Computed values

Calculations on Zn on the In site in zinc blende InP (F-43m) with HSE06 yield a distance from the Zn atom to its nearest neighbour, P (charge -1) of 2.41 Å and a displacement of the Zn atom from the lattice site (charge -1) of 0.02 Å.
With DD-RSH-CAM, we obtain for Zn at an interstitial site in 3C-GaP a distance from the Zn atom to its nearest neighbour, P (charge +2) of 2.40 Å.
Calculations on Zn at an interstitial site in zinc blende AlP with HSE06 yield a distance from the Zn atom to its nearest neighbour, P (charge +1) of 2.41 Å and a distance from the Zn atom to its nearest neighbour, Al (charge 0) of 2.50 Å.